Computed values

compound & symmetry & method & refractive-index anisotropy Δn at 589 nm (when below the direct energy gap) & n at 589 nm (for ħω < direct E$_{g}$) \\
\hline
Ba$_{3}$Ti$_{3}$O$_{6}$(BO$_{3}$)$_{2}$ & P31m & r2SCAN with independent particles and HSE06's gap, at 589 nm & 0.102 & 2.06 \\
rhombohedral BaTiO$_{3}$ & - & r2SCAN+rVV10 with independent particles and HSE06's gap, at 589 nm & 0.070 & 2.31 \\
BaTeO$_{3}$ & P2$_{1}$/m & r2SCAN with independent particles and HSE06's gap, at 589 nm & 0.170 & 1.99 \\
CsZnPSe$_{4}$ & I222 & r2SCAN+rVV10 with independent particles and HSE06's gap, at 589 nm & 0.217 & 2.23 \\
Hg$_{3}$SnF$_{6}$ & P2$_{1}$/c & r2SCAN with independent particles and HSE06's gap, at 589 nm & 0.763 & 2.06 \\
CsInF$_{2}$ & C2/c & r2SCAN with independent particles and HSE06's gap, at 589 nm & 0.230 & 1.95 \\
baddeleyite-type NbON & P2$_{1}$/c & r2SCAN with independent particles and HSE06's gap, at 589 nm & 0.273 & 3.11 \\
Nb$_{2}$Sb$_{3}$O$_{8}$(BO$_{3}$) & P$\bar{1}$ & r2SCAN with independent particles and HSE06's gap, at 589 nm & 0.060 & 2.27 \\
Au$_{3}$Sc$_{2}$InO$_{6}$ & P6$_{3}$/mcm & r2SCAN+rVV10 with independent particles and HSE06's gap, at 589 nm & 0.342 & 2.58 \\
SrAl2Te4 & I422 & r2SCAN with independent particles and HSE06's gap, at 589 nm & 0.248 & 2.77 \\
MgInF$_{3}$ & Pm$\bar{3}$m & r2SCAN with independent particles and HSE06's gap, at 589 nm & 0.000 & 1.95 \\
ZnLi2GeS4 & Pmn21 & r2SCAN with independent particles and HSE06's gap, at 589 nm & 0.038 & 2.24 \\
Sc$_{2}$MoO$_{6}$ & P312 & r2SCAN+rVV10 with independent particles and HSE06's gap, at 589 nm & 0.069 & 2.47 \\
Mo$_{2}$Sb$_{3}$O$_{9}$(BO$_{3}$) & P1 & r2SCAN with independent particles and HSE06's gap, at 589 nm & 0.159 & 2.24 \\
Hg3Ta2O2F8 & P21/c & r2SCAN+rVV10 with independent particles and HSE06's gap, at 589 nm & 0.813 & 2.16 \\
Ruddlesden-Popper Sr$_{2}$TiO$_{4}$ & I4/mmm & r2SCAN with independent particles and HSE06's gap, at 589 nm & 0.032 & 2.11 \\
Ba2MgMoN4 & P21 & r2SCAN with independent particles and HSE06's gap, at 589 nm & 0.048 & 2.45 \\
GaAl$_{2}$AsSe$_{3}$ & Pmm2 & r2SCAN+rVV10 with independent particles and HSE06's gap, at 589 nm & 0.009 & 2.75 \\
SrHgTi$_{2}$O$_{6}$ & P4$_{2}$/nmc & r2SCAN with independent particles and HSE06's gap, at 589 nm & 0.053 & 2.55 \\
CaZnTi2O6 & P42mc & r2SCAN with independent particles and HSE06's gap, at 589 nm & 0.031 & 2.38 \\
HgCd2Br6 & C2/m & r2SCAN+rVV10 with independent particles and HSE06's gap, at 589 nm & 0.035 & 2.14 \\
Sr$_{3}$Ga$_{2}$Se$_{6}$ & C2/c & r2SCAN+rVV10 with independent particles and HSE06's gap, at 589 nm & 0.089 & 2.51 \\
LaOBr$_{3}$ & Cmc2$_{1}$ & r2SCAN+rVV10 with independent particles and HSE06's gap, at 589 nm & 0.713 & 2.16 \\
CuWO$_{2}$(AsO$_{4}$) & Pnma & r2SCAN with independent particles and HSE06's gap, at 589 nm & 0.468 & 2.25 \\
In$_{2}$TiOF$_{4}$ & Pnma & r2SCAN+rVV10 with independent particles and HSE06's gap, at 589 nm & 0.473 & 2.37 \\
AsCl5 & Pmmn & r2SCAN with independent particles and HSE06's gap, at 589 nm & 0.114 & 1.83 \\
BeInGaF$_{4}$ & Pnma & r2SCAN with independent particles and HSE06's gap, at 589 nm & 0.342 & 2.04 \\
SeBr$_{2}$Cl$_{2}$ & P2/c & r2SCAN+rVV10 with independent particles and HSE06's gap, at 589 nm & 0.647 & 2.75 \\
B2S3 & Cm & r2SCAN with independent particles and HSE06's gap, at 589 nm & 0.623 & 2.08 \\
Ba$_{2}$Cu$_{2}$HgO$_{4}$ & C2/m & r2SCAN with independent particles and HSE06's gap, at 589 nm & 0.115 & 2.17 \\
Li$_{4}$SrP$_{2}$ & R$\bar{3}$m & r2SCAN+rVV10 with independent particles and HSE06's gap, at 589 nm & 0.271 & 2.95 \\
Na$_{3}$Hg$_{6}$Sn$_{4}$F$_{23}$ & P1 & r2SCAN with independent particles and HSE06's gap, at 589 nm & 0.627 & 1.88 \\